Crystal & Case & Method & Remark & ΔETS relative to the clean surface (gas-phase reference for both) [eV] \\
\hline
the reaction Ru(acac)2(CO)2* → Ru(CH3C(O)CHC(CH2)O)(acac)(CO)2* + H* on Ru(10-15) precovered with 1.2 acac per nm² & 1.69 nm² cell, acac: acetylacetonate & optB88-vdW//rev-vdW-DF2 & the same calculation in rev-vdW-DF2 missed its lab check on clean surfaces' barriers; it binds differently on the clean surface & 0.27 \\
reaction Ni(acac)2* → Ni(CH3C(O)CHC(CH2)O)(acac)* + H* on Ni/Si-terminated NiSi(111) precovered with 3.9 CH3 per nm² & 1.54 nm² cell, acac: acetylacetonate & rev-vdW-DF2 & this method missed its lab check on clean surfaces' barriers; it binds differently on the clean surface & 1.76 \\
the reaction Si3H8* → SiH3SiH2SiH2* + H* on Si-terminated IrSi(011) (axes b < a < c) precovered with 5.1 F per nm² & 1.57 nm² cell & RPBE//rev-vdW-DF2 & the clean surface's value is doubtful & 0.05 \\
the reaction MoO2(acac)2* + O* → MoO2(acac)* + CH3C(O)2CHC(CH3)O* on Mo(321) precovered with 7.8 O per nm² & 1.67 nm² cell, acac: acetylacetonate & rev-vdW-DF2 & this method missed its lab check on clean surfaces' barriers; the clean surface was searched harder than the layer; only an estimate, as no saddle converged; it binds differently on the clean surface; the clean surface's cell may differ in width; the clean surface's value is doubtful & 4.36 \\
the reaction Ir(C2H4)2(Cp)* → Ir(C2H4)2* + (Cp)* on Ir(111) precovered with 3.7 NH per nm² & 1.61 nm² cell & rev-vdW-DF2 & this method missed its lab check on clean surfaces' barriers; the layer has a lower arrangement that the search missed; the search may have missed a lower arrangement of the layer; a lower path, on which other bonds change too, may exist; the clean surface's value is doubtful; the saddle is mainly another motion than the bond's breaking; it binds differently on the clean surface & 1.25 \\
the reaction ScBr3* → ScBr2* + Br* on Al/Sc-terminated Al3Sc(111) precovered with 5.2 C2H5 per nm² & 1.16 nm² cell & RPBE//rev-vdW-DF2 & the layer rearranges into a higher form than its reference, and a lower one may exist; getting through the layer probably has a higher barrier; it binds differently on the clean surface & 2.75 \\
dissociation of adsorbed SiCl₄ into SiCl₃* and Cl* on the Ru/Si-terminated (110) surface of CsCl-type RuSi at a Cl precoverage of 6.2 nm⁻² & 0.97 nm² surface supercell & RPBE//rev-vdW-DF2 & the search may have missed a lower arrangement of the layer; DFT didn't follow the whole path; the clean surface's value is doubtful & 1.59 \\
reaction Al(dmap)(CH3)2* → Al(dmap)(CH3)* + CH3* on Al-terminated θ-CuAl2(001) precovered with 3.3 dmap per nm² & 1.83 nm² cell, dmap: 1-dimethylamino-2-propoxide & RPBE//rev-vdW-DF2 & the surface itself rearranges; the layer rearranges into a higher form than its reference, and a lower one may exist; it binds differently on the clean surface; the clean surface's cell may differ in width & 3.70 \\
the reaction TaBr5* → TaBr4* + Br* on Si-terminated TaSi2(10-12) precovered with 3.9 N(CH3)2 per nm² & 1.53 nm² cell & RPBE//rev-vdW-DF2 & the surface itself rearranges; it binds differently on the clean surface & 1.70 \\
the reaction NiCp(NO)* → Ni(Cp)* + NO* on Si-terminated NiSi2(111) precovered with 7.8 H per nm² & 1.15 nm² cell & rev-vdW-DF2 & this method missed its lab check on clean surfaces' barriers; the layer rearranges into a higher form than its reference, and a lower one may exist; it binds differently on the clean surface & 1.14 \\
TaCl* → Ta* + Cl* on Al-terminated Al₃Ta(110) with 2.9 I/nm² precoverage & 1.4 nm² surface supercell & RPBE//rev-vdW-DF2 & - & -0.79 \\
the reaction RuCl2(CO)3* → RuCl2(CO)2* + CO* on Al-terminated RuAl(100) precovered with 5.6 CH3 per nm² & 1.07 nm² cell & optB88-vdW//rev-vdW-DF2 & the same calculation in rev-vdW-DF2 missed its lab check on clean surfaces' barriers; the layer rearranges into a higher form than its reference, and a lower one may exist; it binds differently on the clean surface & 1.92 \\
reaction Rh(CH2CHCHCH2)(Cp)* → Rh(CH2CHCCH2)(Cp)* + H* on Rh(211) precovered with 1.7 (Cp) per nm² & 1.78 nm² surface supercell & r²SCAN+rVV10//rev-vdW-DF2 & the same calculation in rev-vdW-DF2 missed its lab check on clean surfaces' barriers; the layer rearranges into a higher form than its reference, and a lower one may exist; the search may have missed a lower arrangement of the layer; the slab's lower magnetic state isn't used; it binds differently on the clean surface & 0.66 \\
the reaction Ni(CH2CHCH2)(Cp)* → Ni(CH2CHCH)(Cp)* + H* on Al/Ni-terminated NiAl(110) precovered with 3.0 (Cp) per nm² & 1.64 nm² cell & RPBE//rev-vdW-DF2 & the barrier may be too high, as the path starts above the reactants' lowest state; the clean surface was searched harder than the layer; the clean surface's cell may differ in width & 1.29 \\
decomposition of SiH₃N(CH₃)₂* to SiH₂N(CH₃)₂* + H* over silicon-terminated Mo₃Si(110) with preadsorbed bromine (7.4 atoms/nm²) & 1.35 nm² surface supercell & optB88-vdW//rev-vdW-DF2 & the same calculation in rev-vdW-DF2 missed its lab check on clean surfaces' barriers; getting through the layer probably has a higher barrier; it binds differently on the clean surface & 2.61 \\
Si₂H₆(ads) → SiH₃SiH₂(ads) + H(ads) on Si-terminated PtSi(011), axes b < a < c, at an Si precoverage of 15.8 nm⁻² & 1.58 nm² surface supercell & optB88-vdW//rev-vdW-DF2 & the same calculation in rev-vdW-DF2 missed its lab check on clean surfaces' barriers; the search may have missed a lower arrangement of the layer; the clean surface was searched harder than the layer & 0.34 \\
the reaction Ti(CH3)Cl3* → Ti(CH2)Cl3* + H* on Al-terminated Al3Ti(110) precovered with 17.1 Al per nm² & 1.4 nm² cell & r²SCAN+rVV10//rev-vdW-DF2 & the same calculation in rev-vdW-DF2 missed its lab check on clean surfaces' barriers; the clean surface was searched harder than the layer; DFT didn't follow the whole path & 0.72 \\
reaction Rh(Cp)* → Rh(cyclo[CCHCHCHCH])* + H* on Al/Rh-terminated RhAl(110) precovered with 4.9 AlCl per nm² & 1.01 nm² surface supercell & optB88-vdW//rev-vdW-DF2 & the same calculation in rev-vdW-DF2 missed its lab check on clean surfaces' barriers & -1.21 \\
the reaction SiH3N(CH3)2* → SiH2N(CH3)2* + H* on Si-terminated CoSi2(111) precovered with 1.3 iPr-amd per nm² & 1.49 nm² cell, iPr-amd: N,N'-diisopropylacetamidinate & optB88-vdW//rev-vdW-DF2 & the same calculation in rev-vdW-DF2 missed its lab check on clean surfaces' barriers; the clean surface was searched harder than the layer; the clean surface's cell may differ in width; the clean surface's value is doubtful & 0.80 \\
WOF₄* → WF₄* + O* on the Si-terminated tetragonal WSi₂(112) surface with 3.2 N(CH₃)₂/nm² preadsorbed & 1.24 nm² surface supercell & r²SCAN+rVV10//rev-vdW-DF2 & the same calculation in rev-vdW-DF2 missed its lab check on clean surfaces' barriers; the barrier may be too high, as the path starts above the reactants' lowest state; the surface itself rearranges; a lower path, on which other bonds change too, may exist; only an estimate, as no saddle converged; the clean surface's value is doubtful; further bonds break past the saddle & -0.84 \\